Calculated properties

Crystal  Space group  Case  Method  Result
Hf2N2S  #164  -  HSE06  calculated minimum vertical gap between the valence and conduction bands 2.99 eV; calculated energy gap including spin-orbit interaction 1.76 eV
CaTeO3  P21  (101) surface  r2SCAN  specific surface energy 0.38 J/m2
LiNi3Ga4 intermetallic  #166  (0001) face  r2SCAN  adsorption energy of intact NH3 (r²SCAN) -0.72 eV
Ac2TeSe  #166  -  r²SCAN+rVV10  ρ 8.04 g/cm3; ΔE vs. competing phases -2 meV/atom; cohesive energy 5.19 eV per atom; N(EF) 0.39 per eV per atom
gallium aluminum phosphide Ga3AlP4  #121  -  HSE06  calculated minimum vertical gap between the valence and conduction bands 2.30 eV
niobium nickel silicide Nb3Ni2Si  #227  -  r2SCAN  V/N 14.4 Å³/atom
Ba8Ca7La8Bi8ZnO48  C2/m  -  r²SCANh  calculated energy gap 3.43 eV
Zr2PdGa3 intermetallic  #8  (111) face  r2SCAN  specific surface energy 1.56 J/m2
pyrochlore terbium titanate  -  -  r²SCAN+rVV10  V/N 11.7 Å³/atom
Sb8Te3  #166  (0001) face  rev-vdW-DF2  specific surface energy 0.24 J/m2
yttrium ruthenium silicide YRuSi2  #11  -  r2SCAN  shear modulus 65 GPa; Young's modulus 169 GPa
sodium rhenium oxide NaRe2O6  #123  -  r2SCAN  shear modulus 122 GPa; Young's modulus 315 GPa